Calculated properties

PBE predicts that HfTiO4 (Pc) (+1.2% uniaxial strain along [010]) has a volume of 11.1 Å³ per atom.